We ran r2SCAN on hexagonal Pb2Sc14N10S3 in P-6m2, No. 187 and found that its average volume per atom is 14.1 Å³ per atom. When LaBiAl2O6 in Imm2 is calculated with HSE06, the average volume per atom is 10.9 Å³ per atom. We ran r2SCAN+rVV10 on monoclinic NaGdGe30Te24Se8 in Cm, No. 8 and found that its average volume per atom is 26.6 Å³ per atom. When triclinic Ti15Sn4MoO40 in P1, No. 1 is calculated with r2SCANh, the average volume per atom is 10.7 Å³ per atom.